First-principles data

DFT-PBEsol run on Al8 Si1 [I4/mmm] finished: minimum optical phonon frequency ω_min at the Γ point (imaginary modes negative) = 126.2 cm⁻¹
PET-OMat-S (machine-learned potential) run on Al1 Co1 Cu2 [R3m] finished: minimum optical phonon frequency ω_min at the Γ point (imaginary modes negative) = 91.03 cm⁻¹
PET-OMat-S (machine-learned potential) run on Ge3 Se3 Sn1 Te1 [Cm] finished: minimum optical phonon frequency ω_min at the Γ point (imaginary modes negative) = 52.92 cm⁻¹
DFT-PBEsol run on Ir8 Mo1 [I4/mmm] finished: minimum optical phonon frequency ω_min at the Γ point (imaginary modes negative) = 112.7 cm⁻¹
MACE-MPA-0 (machine-learned potential) run on Br2 K2 O1 Rb2 [I4/mmm] finished: minimum optical phonon frequency ω_min at the Γ point (imaginary modes negative) = 42.84 cm⁻¹
DFT-PBEsol run on Mg1 Ni2 Si2 [I4/mmm] finished: minimum optical phonon frequency ω_min at the Γ point (imaginary modes negative) = 153.2 cm⁻¹
PET-OMAD-S+D3(BJ) (machine-learned potential) run on Cu2 S3 Si1 Te1 Zn1 [Cm] finished: minimum optical phonon frequency ω_min at the Γ point (imaginary modes negative) = 60.06 cm⁻¹
PET-OMat-S (machine-learned potential) run on Ca4 La1 Se5 [I4/mmm] finished: minimum optical phonon frequency ω_min at the Γ point (imaginary modes negative) = 46.03 cm⁻¹
PET-OMat-S (machine-learned potential) run on ScZrRuCo [F-43m] finished: minimum optical phonon frequency ω_min at the Γ point (imaginary modes negative) = 171.2 cm⁻¹
DFT-PBEsol run on Y2 Zn3 Zr1 [P-3m1] finished: minimum optical phonon frequency ω_min at the Γ point (imaginary modes negative) = 78.27 cm⁻¹
DFT-PBEsol run on Cs2AgCuO4 [Amm2] finished: minimum optical phonon frequency ω_min at the Γ point (imaginary modes negative) = 50.31 cm⁻¹
PET-MAD-S 1.6 (machine-learned potential) run on Sc2BiSe [R-3m] finished: minimum optical phonon frequency ω_min at the Γ point (imaginary modes negative) = 113.0 cm⁻¹
DFT-PBEsol run on Ca4 Mg3 [R-3] finished: minimum optical phonon frequency ω_min at the Γ point (imaginary modes negative) = 61.62 cm⁻¹
SevenNet-l3i5 (machine-learned potential) run on Cl1 Cu1 I1 O2 Sr2 [I4mm] finished: minimum optical phonon frequency ω_min at the Γ point (imaginary modes negative) = 52.11 cm⁻¹
PET-OMat-S (machine-learned potential) run on N5 Nb2 Zr3 [C2/m] finished: minimum optical phonon frequency ω_min at the Γ point (imaginary modes negative) = 80.84 cm⁻¹
PET-OMat-S (machine-learned potential) run on Ca1 Rh1 Sb2 [R3m] finished: minimum optical phonon frequency ω_min at the Γ point (imaginary modes negative) = 121.4 cm⁻¹
MACE-MPA-0 (machine-learned potential) run on Ca2 Hf3 O8 [C2/m] finished: minimum optical phonon frequency ω_min at the Γ point (imaginary modes negative) = 90.32 cm⁻¹
DFT-PBEsol run on Ag4 Cu1 Zn5 [P4/mmm] finished: minimum optical phonon frequency ω_min at the Γ point (imaginary modes negative) = 51.86 cm⁻¹
DFT-PBEsol run on As1 Ga2 In2 N3 [P3m1] finished: minimum optical phonon frequency ω_min at the Γ point (imaginary modes negative) = 46.57 cm⁻¹
DFT-PBEsol run on Mo8 Ti1 [I4/mmm] finished: minimum optical phonon frequency ω_min at the Γ point (imaginary modes negative) = 149.3 cm⁻¹
MACE-MPA-0 (machine-learned potential) run on Hf1 Mn3 Ta2 [P4/mmm] finished: minimum optical phonon frequency ω_min at the Γ point (imaginary modes negative) = 78.67 cm⁻¹
DFT-PBEsol run on C2 Ge2 Nb3 Ti1 [P3m1] finished: minimum optical phonon frequency ω_min at the Γ point (imaginary modes negative) = 98.84 cm⁻¹
DFT-PBEsol run on Al2 In1 Zn2 [I4/mmm] finished: minimum optical phonon frequency ω_min at the Γ point (imaginary modes negative) = 71.92 cm⁻¹
SevenNet-l3i5 (machine-learned potential) run on Hf2Ni3Cu4 [C2/m] finished: minimum optical phonon frequency ω_min at the Γ point (imaginary modes negative) = 64.35 cm⁻¹